DFT results

Cs4Bi3SbN4 (space group #8); DFT (PBEsol) (remark: doubtful: the cell isn't fully relaxed); ΔEf -0.26 eV/atom
NiZnAl4 (space group #141); SevenNet-0 (machine-learned potential); ΔEf -0.28 eV/atom